First-principles data

Crystal & Theory & W-F distance to the leaving ligand in the reactant [Å] & Total Wiberg-Mayer bond order to the leaving ligand & Relaxed force constant of the bond that breaks [N/m] & Bader charge on the leaving ligand in the reactant [e] & Electronic dissociation energy to unrelaxed fragments [kJ/mol] \\
\hline
gas-phase reaction WF5Cl → WF4Cl + F & PBE0-D3(BJ) & 1.839 & 0.78 & 484 & -0.59 & 532 \\